formula	symmetry	system	theory	remark	result
diamond cubic Si	Fd-3m	Te on Si's site next to a vacancy of Si, charge -1, spin 1/2, about Cs symmetry, nucleus: Si with 4 Si at 2.36 to 2.41 Å, 2.41 Å from the atom with the most spin, mean of 2 alike	PBEsol on HSE06 geometries	the isotropic part lacks core polarization	Si-29 contact hyperfine constant -29.9 MHz; axial spin-dipolar term b of the ²⁹Si A-tensor (A∥ = a_iso + 2b) -4.89 MHz
polar orthorhombic (Pca21) HfO2 with Ti on 6.25% of the cation sites	-	(001) film at -1% biaxial strain, one quasi-random Hf30Ti2O64 cell	r2SCAN+rVV10	-	effective coordination number of Ti 6.3; mean Ti bond length 2.025 Å; effective coordination number of Hf 6.8; mean Hf bond length 2.122 Å; effective coordination number of O 3.4; mean O bond length 2.112 Å